Task: estimate the LAK on r²SCAN geometries result for a Ga atom (bonded to 4 O at 1.80 to 1.89 Å) in amorphous In-Ga-O with In:Ga = 1:5 (defect-free, quenched sample 8) (remark: such values missed their lab check; a learned potential made the glass).
Answer: gallium-71 quadrupolar coupling C_Q -19.3 MHz

Task: estimate the LAK on r²SCAN geometries result for a Ga atom (bonded to 5 O at 1.87 to 1.95 Å) in amorphous Ga-Zn-O with Ga:Zn = 2:1 (defect-free, quenched sample 5) (remark: such values missed their lab check; a learned potential made the glass; the sign means little, as η is near 1).
Answer: gallium-71 quadrupolar coupling C_Q -11.5 MHz

Task: estimate the r²SCAN with semicore states result for a Ga atom (bonded to 5 O at 1.87 to 2.05 Å) in amorphous mixed oxide of indium, gallium and zinc in the atomic proportions 3:1:1 (defect-free, quenched sample 7) (remark: such values missed their lab check; a learned potential made the glass).
Answer: gallium-71 quadrupolar coupling C_Q 16.5 MHz

Task: estimate the r2SCAN meta-GGA result for a Ga atom (bonded to 5 O; 3.82 Å from the defect) at interstitial H (charge -1; as H on metal; nearest metals Ga at 1.6 Å, Ga at 2.5 Å, Ga at 3.0 Å, Ga at 3.2 Å and Ga at 3.3 Å) in amorphous Ga2O3 (remark: such values missed their lab check; a learned potential made the glass; usually not the lowest form at this charge; includes a lasting rearrangement of the glass).
Answer: gallium-71 quadrupolar coupling C_Q 11.5 MHz and EFG asymmetry parameter η 0.62

Task: estimate the r2SCAN meta-GGA result for a Ga atom (neighbours O at 1.84, 1.84, 1.84 and 1.85 Å; nearest metal Zn at 2.98 Å; 3.2 Å from the defect) at interstitial H (charge +1; as a hydroxyl; nearest metals In at 2.7 Å, In at 2.8 Å, In at 3.0 Å, Ga at 3.2 Å and Ga at 3.3 Å) in low-density a-InGaZnO4 model with ρ = 5.53 g·cm⁻³ (remark: such values missed their lab check; a learned potential made the glass; includes a lasting rearrangement of the glass; the sign means little, as η is near 1).
Answer: gallium-71 quadrupolar coupling C_Q 13.5 MHz and EFG asymmetry parameter η 0.92

Q: What does r²SCAN with semicore states give for a Ga atom (bonded to 4 O at 1.75 to 1.91 Å) in amorphous Ga-Zn-O with Ga:Zn = 5:1 (defect-free, quenched sample 4) (remark: such values missed their lab check; a learned potential made the glass)?
A: The gallium-71 quadrupolar coupling C_Q is -28.2 MHz.

Q: What does r2SCAN meta-GGA give for a Ga atom (bonded to 4 O; to 5 O without the defect; 2.07 Å from the defect) at an O vacancy with two H 2.2 and 4.7 Å away (charge +2; as one H on metal and a hydroxyl; the missing O was bonded to 2 In, 1 Ga and 1 Zn; the metals nearest to the vacant site are Zn at 2.0 Å, Ga at 2.1 Å, In at 2.5 Å, In at 2.9 Å and Ga at 3.2 Å) in amorphous mixed oxide of indium, gallium and zinc in the atomic proportions 1:2:1 (remark: such values missed their lab check; a learned potential made the glass)?
A: The gallium-71 quadrupolar coupling C_Q is 13.7 MHz and the EFG asymmetry parameter η is 0.29.

Q: What does r2SCAN meta-GGA give for a Ga atom (bonded to 5 O; to 4 O without the defect; 2.68 Å from the defect) at interstitial H (charge -1; as a hydroxyl; nearest metals Zn at 2.5 Å, Zn at 2.6 Å, Ga at 2.7 Å, Zn at 2.7 Å and Ga at 2.7 Å) in amorphous Ga-Zn-O with Ga:Zn = 1:2 (remark: such values missed their lab check; a learned potential made the glass; metals trap two of the electrons, and in HSE06 such forms are almost never as stable as charge +1; includes a lasting rearrangement of the glass)?
A: The gallium-71 quadrupolar coupling C_Q is 10.7 MHz and the EFG asymmetry parameter η is 0.39.

Task: estimate the r2SCAN meta-GGA result for a Ga atom (bonded to 5 O; 3.64 Å from the defect) at interstitial H (charge -1; as H on metal; nearest metals Ga at 1.6 Å, In at 2.5 Å, Ga at 2.7 Å, Ga at 2.8 Å and In at 3.5 Å) in amorphous In-Ga-O with In:Ga = 1:2 (remark: such values missed their lab check; a learned potential made the glass; usually not the lowest form at this charge; includes a lasting rearrangement of the glass).
Answer: gallium-71 quadrupolar coupling C_Q -24.6 MHz and EFG asymmetry parameter η 0.31

Q: What does r2SCAN meta-GGA give for a Ga atom (bonded to 5 O; 3.73 Å from the defect) at an O vacancy holding two H (charge +2; as one H on metal and a hydroxyl; the missing O was bonded to 2 In and 2 Zn; nearest metals In at 1.9 Å, Zn at 2.1 Å, Zn at 2.2 Å, In at 2.6 Å and Zn at 3.7 Å) in amorphous In-Ga-Zn oxide (In:Ga:Zn = 5:1:3) (remark: such values missed their lab check; a learned potential made the glass; the sign means little, as η is near 1)?
A: The gallium-71 quadrupolar coupling C_Q is -9.5 MHz and the EFG asymmetry parameter η is 0.91.

Task: estimate the LAK on r²SCAN geometries result for a Ga atom (bonded to 5 O at 1.84 to 2.23 Å) in amorphous mixed oxide of indium, gallium and zinc in the atomic proportions 1:4:1 (defect-free, quenched sample 8) (remark: such values missed their lab check; a learned potential made the glass).
Answer: gallium-71 quadrupolar coupling C_Q -24.1 MHz

Q: What does HSE06 on r²SCAN geometries give for a Ga atom (bonded to 4 O; 2.71 Å from the defect) at interstitial H (charge +1; as a hydroxyl; nearest metals Zn at 2.3 Å, Zn at 2.4 Å, Ga at 2.5 Å, Zn at 2.6 Å and Ga at 2.7 Å) in amorphous mixed oxide of indium, gallium and zinc in the atomic proportions 1:3:6 (remark: such values missed their lab check; a learned potential made the glass)?
A: The gallium-71 quadrupolar coupling C_Q is -9.1 MHz.

Q: What does r2SCAN meta-GGA give for a Ga atom (bonded to 5 O; 3.79 Å from the defect) at an O vacancy (charge 0; the missing O was bonded to 4 In; nearest metals In at 1.8 Å, In at 1.9 Å, In at 2.4 Å, In at 2.5 Å and Ga at 3.5 Å) in amorphous In-Ga oxide (In:Ga = 2:1) (remark: such values missed their lab check; a learned potential made the glass)?
A: The gallium-71 quadrupolar coupling C_Q is 15.8 MHz and the EFG asymmetry parameter η is 0.25.

Task: estimate the r2SCAN meta-GGA result for a Ga atom (bonded to 4 O; 4.00 Å from the defect) at interstitial H (charge -1; as H on metal; nearest metals Zn at 1.6 Å, Zn at 1.8 Å, Zn at 3.0 Å, Zn at 3.6 Å and Ga at 3.7 Å) in amorphous mixed oxide of indium, gallium and zinc in the atomic proportions 3:1:2 (remark: such values missed their lab check; a learned potential made the glass; usually not the lowest form at this charge; includes a lasting rearrangement of the glass).
Answer: gallium-71 quadrupolar coupling C_Q -14.7 MHz and EFG asymmetry parameter η 0.79

Q: What does r2SCAN meta-GGA give for a Ga atom (bonded to 4 O; 3.85 Å from the defect) at interstitial H (charge -1; as H on metal; nearest metals Zn at 1.6 Å, Zn at 1.7 Å, In at 3.1 Å, In at 3.4 Å and Zn at 3.4 Å) in amorphous In-Ga-Zn oxide (In:Ga:Zn = 5:1:6) (remark: such values missed their lab check; a learned potential made the glass; usually not the lowest form at this charge; includes a lasting rearrangement of the glass; the sign means little, as η is near 1)?
A: The gallium-71 quadrupolar coupling C_Q is -14.0 MHz and the EFG asymmetry parameter η is 0.90.

Task: estimate the HSE06 on r²SCAN geometries result for a Ga atom (bonded to 4 O; 3.75 Å from the defect) at interstitial H (charge -1; as H on metal; nearest metals In at 1.7 Å, In at 3.0 Å, Ga at 3.1 Å, Ga at 3.3 Å and Ga at 3.6 Å) in amorphous In-Ga-Zn oxide (In:Ga:Zn = 2:3:1) (remark: such values missed their lab check; a learned potential made the glass; usually not the lowest form at this charge).
Answer: gallium-71 quadrupolar coupling C_Q 22.7 MHz

Q: What does LAK on r²SCAN geometries give for a Ga atom (bonded to 4 O; 3.86 Å from the defect) at interstitial H (charge -1; as a hydroxyl; nearest metals Zn at 2.4 Å, Zn at 2.5 Å, Ga at 2.6 Å, Ga at 2.8 Å and Zn at 3.0 Å) in amorphous Ga-Zn-O with Ga:Zn = 1:1 (remark: such values missed their lab check; a learned potential made the glass; metals trap two of the electrons; includes a lasting rearrangement of the glass)?
A: The gallium-71 quadrupolar coupling C_Q is -19.6 MHz.

Q: What does LAK on r²SCAN geometries give for a Ga atom (bonded to 5 O at 1.90 to 2.00 Å) in amorphous mixed oxide of indium, gallium and zinc in the atomic proportions 2:1:2 (defect-free, quenched sample 6) (remark: such values missed their lab check; a learned potential made the glass)?
A: The gallium-71 quadrupolar coupling C_Q is 12.0 MHz.

Task: estimate the r2SCAN meta-GGA result for a Ga atom (bonded to 4 O; 3.25 Å from the defect) at interstitial H (charge -1; as H on metal; nearest metals Ga at 1.7 Å, In at 2.3 Å, Ga at 2.9 Å, Ga at 3.2 Å and In at 3.3 Å) in amorphous In-Ga oxide (In:Ga = 3:1) (remark: such values missed their lab check; a learned potential made the glass; usually not the lowest form at this charge; the sign means little, as η is near 1).
Answer: gallium-71 quadrupolar coupling C_Q -20.4 MHz and EFG asymmetry parameter η 0.97

Q: What does r²SCAN with semicore states give for a Ga atom (bonded to 4 O at 1.80 to 1.93 Å) in amorphous mixed oxide of indium, gallium and zinc in the atomic proportions 1:3:2 (defect-free, quenched sample 6) (remark: such values missed their lab check; a learned potential made the glass)?
A: The gallium-71 quadrupolar coupling C_Q is -21.9 MHz.

Task: estimate the r2SCAN meta-GGA result for a Ga atom (bonded to 4 O; 3.69 Å from the defect) at an O vacancy holding two H (charge +2; as one H on metal and a hydroxyl; the missing O was bonded to 1 In, 1 Ga and 2 Zn; nearest metals Zn at 2.0 Å, Zn at 2.0 Å, In at 2.2 Å, Ga at 2.4 Å and Zn at 3.4 Å) in amorphous mixed oxide of indium, gallium and zinc in the atomic proportions 1:1:2 (remark: such values missed their lab check; a learned potential made the glass).
Answer: gallium-71 quadrupolar coupling C_Q 11.8 MHz and EFG asymmetry parameter η 0.76

Task: estimate the LAK on r²SCAN geometries result for a Ga atom (bonded to 4 O; to 5 O without the defect; 2.20 Å from the defect) at an O vacancy holding one H (charge +1; as H on metal; the missing O was bonded to 1 In and 2 Ga; nearest metals Ga at 1.7 Å, Ga at 2.2 Å, In at 2.3 Å, In at 3.0 Å and Zn at 3.4 Å) in amorphous mixed oxide of indium, gallium and zinc in the atomic proportions 2:1:1 (remark: such values missed their lab check; a learned potential made the glass).
Answer: gallium-71 quadrupolar coupling C_Q 27.6 MHz

Q: What does r²SCAN with semicore states give for a Ga atom (bonded to 4 O at 1.82 to 1.93 Å) in amorphous Ga-Zn-O with Ga:Zn = 1:5 (defect-free, quenched sample 6) (remark: such values missed their lab check; a learned potential made the glass)?
A: The gallium-71 quadrupolar coupling C_Q is 19.1 MHz.

Q: What does r²SCAN with semicore states give for a Ga atom (bonded to 4 O at 1.84 to 1.88 Å) in amorphous mixed oxide of indium, gallium and zinc in the atomic proportions 3:2:1 (defect-free, quenched sample 6) (remark: such values missed their lab check; a learned potential made the glass; the sign means little, as η is near 1)?
A: The gallium-71 quadrupolar coupling C_Q is 14.9 MHz.